| Formula | Space group | Method | Formation energy [eV/atom] |
|---|---|---|---|
| PbOs2O6 | P4/mmm | HSE06 | -0.90 |
| BiGa3O6 | C2/m | r2SCAN+rVV10 | -1.93 |
| MgCr6Sn | I4/mmm | r2SCAN | 0.04 |
| SnSb2O7 | P21/c | r2SCAN+rVV10 | -1.63 |